{"formula": "gas-phase ligand exchange Ir(hfac)(CO)2 + BH3 → IrH(CO)2 + BH2OC(CF3)(CHC(CF3)(O))", "case": "hfac: hexafluoroacetylacetonate", "xc": "ωB97M-V//ωB97X-D3(BJ)", "remark": "not checked against measurements", "H(TS) − ΣH(isolated starting reactants) at 298 K for step 1 of 2 on the singlet path [kJ/mol]": -0.5}
{"formula": "gas-phase protolysis Ti(NH2)CpCl2 + NH3 → Ti(NH2)2CpCl + HCl", "xc": "PW6B95-D3(BJ)//ωB97X-D3(BJ)", "remark": "the same calculation in ωB97M-V missed its lab check on activation energies", "H(TS) − ΣH(isolated starting reactants) at 298 K for step 1 of 2 on the singlet path [kJ/mol]": 58.0}
{"formula": "gas-phase reaction CoCp(CO)2 + Si(OCH3)(OSiH3)3 → Co(CH3O)(CO)2 + Si(OSiH3)3(cyclo[CHCHCHCHCH])", "case": "second reactant: a molecular model of a methoxy group; surface modeled: silica", "xc": "r2SCAN-D4//ωB97X-D3(BJ)", "remark": "not checked against measurements; a lower saddle may exist", "relative enthalpy of the triplet transition state for step 1 of 2 at 298 K (separated reactants = 0) [kJ/mol]": 188.7}
{"formula": "gas-phase reaction Pt(OH)F5 + H2O → Pt(OH)2F4 + HF", "xc": "r2SCAN-D4//ωB97X-D3(BJ)", "remark": "the same calculation in ωB97M-V missed its lab check on activation energies; strong spin-orbit coupling is left out", "relative enthalpy of the triplet transition state for step 2 of 2 at 298 K (separated reactants = 0) [kJ/mol]": 87.2}
{"formula": "vapor-phase conversion of Pt(CH3)2 into PtH(SiCl3)(CH3)2 via SiHCl3 oxidative addition", "xc": "PBE0-D3(BJ)//ωB97X-D3(BJ)", "remark": "the same calculation in ωB97M-V missed its lab check on activation energies", "H(TS) − ΣH(isolated starting reactants) at 298 K for step 2 of 2 on the singlet path [kJ/mol]": -108.9}
{"formula": "gas-phase ligand exchange Ir(EtCp)(cod) + AlH3 → IrH(cod) + AlH2(EtCp)", "case": "cod: 1,5-cyclooctadiene", "xc": "PBE0-D3(BJ)//ωB97X-D3(BJ)", "remark": "not checked against measurements; one step's saddle wasn't found in DFT", "H(TS) − ΣH(isolated starting reactants) at 298 K for step 1 of 2 on the singlet path [kJ/mol]": 22.6}
{"formula": "gas-phase ligand exchange Ti(CH3)CpCl2 + Al(CH3)3 → Ti(CH3)2CpCl + Al(CH3)2Cl", "xc": "PW6B95-D3(BJ)//ωB97X-D3(BJ)", "remark": "not checked against measurements", "H(TS) − ΣH(isolated starting reactants) at 298 K for step 1 of 2 on the singlet path [kJ/mol]": -33.9}
{"formula": "gas-phase reaction (cod)Ir(acac) + SiH2Cl2 → (cod)Ir(SiHCl2) + acacH", "case": "Hacac: acetylacetone (enol), acac: acetylacetonate, cod: 1,5-cyclooctadiene", "xc": "r2SCAN-D4//ωB97X-D3(BJ)", "remark": "not checked against measurements", "H(TS) − ΣH(isolated starting reactants) at 298 K for step 2 of 2 on the singlet path [kJ/mol]": 19.4}
{"formula": "gas-phase ligand exchange Ta((CH3)3CN)(N(CH3)2)3 + SiH2I2 → Ta((CH3)3CN)(N(CH3)2)2I + SiH2IN(CH3)2", "xc": "ωB97M-V//ωB97X-D3(BJ)", "remark": "not checked against measurements; a far lower saddle may exist", "H(TS) − ΣH(isolated starting reactants) at 298 K for step 2 of 2 on the singlet path [kJ/mol]": -20.8}
{"formula": "gas-phase reaction Ta(NH2)I4 + NH3 → Ta(NH2)2I3 + HI", "xc": "CCSD(T)//ωB97X-D3(BJ)", "remark": "the same calculation in ωB97M-V missed its lab check on activation energies; its basis overbinds saddles with such heavy atoms, so the barrier is probably too low", "H(TS) − ΣH(isolated starting reactants) at 298 K for step 2 of 2 on the singlet path [kJ/mol]": 21.6}
{"formula": "Pt(CH3)2(cod)(g) + SiH(CH3)3(g) → PtH(CH3)(cod)(g) + Si(CH3)4(g)", "case": "cod: 1,5-cyclooctadiene", "xc": "PBE0-D3(BJ)//ωB97X-D3(BJ)", "remark": "not checked against measurements; part of the path wasn't followed, so the barrier may be higher", "H(TS) − ΣH(isolated starting reactants) at 298 K for step 2 of 2 on the singlet path [kJ/mol]": 78.9}
{"formula": "exchange reaction BBr3(g) + AlI3(g) → BBr2I(g) + AlBrI2(g)", "xc": "ωB97M-V//ωB97X-D3(BJ)", "remark": "not checked against measurements", "H(TS) − ΣH(isolated starting reactants) at 298 K for step 1 of 2 on the singlet path [kJ/mol]": -18.9}
{"formula": "the gas-phase ligand exchange TiI4 + Ga(CH3)3 → Ti(CH3)I3 + Ga(CH3)2I", "xc": "PBE0-D3(BJ)//ωB97X-D3(BJ)", "remark": "not checked against measurements", "H(TS) − ΣH(isolated starting reactants) at 298 K for step 1 of 2 on the singlet path [kJ/mol]": 5.7}
{"formula": "exchange reaction SnCl4(g) + BBr3(g) → SnBrCl3(g) + BBr2Cl(g)", "xc": "PW6B95-D3(BJ)//ωB97X-D3(BJ)", "remark": "not checked against measurements; part of the path wasn't followed, so the barrier may be higher", "activation enthalpy ΔH‡ at 298 K relative to separated reactants (singlet pathway) [kJ/mol]": 42.7}
{"formula": "the gas-phase ligand exchange Si(OCH3)4 + SiH3N(CH3)2 → Si(N(CH3)2)(OCH3)3 + SiH3OCH3", "xc": "ωB97M-V//ωB97X-D3(BJ)", "remark": "not checked against measurements", "H(TS) − ΣH(isolated starting reactants) at 298 K for step 1 of 2 on the singlet path [kJ/mol]": 32.9}
{"formula": "the gas-phase silylation W(CH3)6 + Si2H6 → W(SiH3)(CH3)5 + SiH3CH3", "xc": "ωB97M-V//ωB97X-D3(BJ)", "remark": "not checked against measurements; part of the path wasn't followed, so the barrier may be higher", "activation enthalpy ΔH‡ at 298 K relative to separated reactants (singlet pathway) [kJ/mol]": 115.3}